Calculated properties

formula, space group, system, functional, remark, result
tetragonal ordered Ge₀.₅Si₀.₅O₂, P4̄2₁m, "ε_biax = +1.6% in the (001) plane, all other strains zero", SCAN, -, elastic strain energy 6.613 meV atom⁻¹; mean in-plane normal stress in the tension-positive convention 8.341 GPa
orthorhombic BaNiO₂, Cmcm, under biaxial strain of +0.8% in the (100) plane, PBEsol, -, elastic strain energy 0.978 meV atom⁻¹; mean in-plane normal stress in the tension-positive convention 1.472 GPa
monoclinic CuNbO₃, P2₁/c, "ε_biax = +2% in the (001) plane, all other strains zero", MACE-MPA-0+D3(BJ) (machine-learned potential), -, elastic strain energy 9.785 meV atom⁻¹; mean in-plane normal stress in the tension-positive convention 6.553 GPa
Cs2AuH5, I4mm, -3% biaxial strain in the (001) plane, SevenNet-l3i5 (machine-learned potential), -, elastic strain energy 2.455 meV atom⁻¹; mean in-plane normal stress in the tension-positive convention -0.601 GPa
orthorhombic ordered Hg₀.₇₅Mg₀.₂₅S, Amm2, +2.4% [001]/[010] shear strain, PBEsol, -, elastic strain energy 1.052 meV atom⁻¹; tangential stress 0.569 GPa
tetragonal NbAs, I4₁md, +3.38% [001]/[110] shear strain, r2SCAN, -, elastic strain energy 5.106 meV atom⁻¹; tangential stress 2.838 GPa
ZrSnSSe₃, -, "2D sheet, uniaxially strained in-plane by -1%, normal to a shortest lattice vector", LDA, -, elastic strain energy 0.758 meV atom⁻¹; 2D uniaxial stress σ (positive in tension) -0.566 N/m
Zr8V, I4/mmm, +3% biaxial strain in the (001) plane, PET-OMat-S (machine-learned potential), -, elastic strain energy 10.92 meV atom⁻¹; mean in-plane normal stress in the tension-positive convention 2.944 GPa
orthorhombic NbPdSi, Pnma, under biaxial strain of -1.2% in the (010) plane, PET-OMAD-S (machine-learned potential), -, elastic strain energy 3.438 meV atom⁻¹; mean in-plane normal stress in the tension-positive convention -3.139 GPa
trigonal Mg₃Pd₄Ga₂, P3̄m1, under biaxial strain of -2.4% in the (0001) plane, HSE06, doubtful, elastic strain energy 13.90 meV atom⁻¹
InGaB2As4, P1, +1.5% biaxial strain in the (001) plane, PBEsol, -, elastic strain energy 3.810 meV atom⁻¹; mean in-plane normal stress in the tension-positive convention 2.131 GPa
cubic Ba₂MgUO₆, Fm3̄m, "ε_biax = +3% in the (111) plane, all other strains zero", PBEsol, -, elastic strain energy 20.62 meV atom⁻¹; mean in-plane normal stress in the tension-positive convention 7.045 GPa
MgAl10O16, R3m, +0.8% uniaxial strain along [1-100], PBEsol, -, elastic strain energy 0.513 meV atom⁻¹; axial stress under uniaxial loading (tensile positive) 2.417 GPa
orthorhombic ZrPdSi, Pnma, under biaxial strain of +1.5% in the (001) plane, HISS, -, elastic strain energy 7.910 meV atom⁻¹; mean in-plane normal stress in the tension-positive convention 5.021 GPa
RhPdNi2Ge2, P4mm, +1.5% uniaxial strain along [100], MACE-MPA-0 (machine-learned potential), -, elastic strain energy 0.579 meV atom⁻¹; axial stress under uniaxial loading (tensile positive) 0.932 GPa
tetragonal Co₂PdFe₄, I4mm, under biaxial strain of -1.6% in the (110) plane, MACE-MPA-0 (machine-learned potential), -, elastic strain energy 7.119 meV atom⁻¹; mean in-plane normal stress in the tension-positive convention -5.963 GPa
V3W5, Im-3m, +1.2% uniaxial strain along [111], PBEsol, doubtful, elastic strain energy 1.741 meV atom⁻¹
orthorhombic Zr₃Ni₄Ge₄, Immm, under biaxial strain of -1.2% in the (001) plane, SevenNet-l3i5 (machine-learned potential), -, elastic strain energy 3.938 meV atom⁻¹; mean in-plane normal stress in the tension-positive convention -3.523 GPa
BaLa2Nb2O9, I4/mmm, -0.5% uniaxial strain along [100], PBEsol, -, elastic strain energy 0.314 meV atom⁻¹; axial stress under uniaxial loading (tensile positive) -1.347 GPa
Ge3Si6C, R3m, -1% biaxial strain in the (0001) plane, PET-OMAD-S (machine-learned potential), -, elastic strain energy 2.202 meV atom⁻¹; mean in-plane normal stress in the tension-positive convention -1.897 GPa
Mg2CdZnO4, Pm, +0.8% uniaxial strain along [100], PBEsol, -, elastic strain energy 0.226 meV atom⁻¹; axial stress under uniaxial loading (tensile positive) 0.812 GPa
cubic Mn₂Co₂₁B₆, Fm3̄m, "ε_biax = +1.5% in the (001) plane, all other strains zero", r2SCAN, doubtful, elastic strain energy 6.220 meV atom⁻¹; mean in-plane normal stress in the tension-positive convention 6.787 GPa
monoclinic Pb₂CdSnSe₂S₂, Pm, under biaxial strain of +0.8% in the (100) plane, SOGGA11, -, elastic strain energy 0.488 meV atom⁻¹; mean in-plane normal stress in the tension-positive convention 0.540 GPa
YSc2Al2N5, C2/m, +1% biaxial strain in the (001) plane, PET-OMat-S (machine-learned potential), -, elastic strain energy 2.939 meV atom⁻¹; mean in-plane normal stress in the tension-positive convention 4.207 GPa
monoclinic CaGa₄O₇, C2/c, +0.5% strain applied along the [010] axis, PET-OMAD-S+D3(BJ) (machine-learned potential), -, elastic strain energy 0.118 meV atom⁻¹; axial stress under uniaxial loading (tensile positive) 0.550 GPa
monoclinic HfZrS₃, C2/m, +2.4% strain applied along the [100] axis, PET-MAD-S 1.6 (machine-learned potential), -, elastic strain energy 4.326 meV atom⁻¹; axial stress under uniaxial loading (tensile positive) 2.854 GPa
rhombohedral As₂SSe₂, R3̄m, -1.2% strain applied along the [112̄0] axis, r2SCAN+D3(BJ), -, elastic strain energy 1.162 meV atom⁻¹; axial stress under uniaxial loading (tensile positive) -1.385 GPa
huanzalaite (MgWO₄), -, -1% strain applied along the [010] axis, PBEsol, -, elastic strain energy 0.694 meV atom⁻¹; axial stress under uniaxial loading (tensile positive) -1.665 GPa
orthorhombic ordered Zr₀.₇₅Ti₀.₂₅Se, Fdd2, under biaxial strain of -0.8% in the (100) plane, PET-OMAD-S (machine-learned potential), -, elastic strain energy 1.746 meV atom⁻¹; mean in-plane normal stress in the tension-positive convention -1.832 GPa
rhombohedral ordered Cd₀.₅Hg₀.₅S, R3m, under biaxial strain of -0.75% in the (101̄0) plane, SevenNet-l3i5 (machine-learned potential), -, elastic strain energy 0.639 meV atom⁻¹; mean in-plane normal stress in the tension-positive convention -0.509 GPa
ZrSnSe2S2, P-4, "+2.4% biaxial strain in the (110) plane, other dimensions held", PBEsol, -, elastic strain energy 2.860 meV atom⁻¹; mean in-plane normal stress in the tension-positive convention 0.802 GPa
rhombohedral In₃Al₂As₂Sb₃, R3m, under biaxial strain of -2% in the (0001) plane, PBEsol, -, elastic strain energy 7.812 meV atom⁻¹; mean in-plane normal stress in the tension-positive convention -2.150 GPa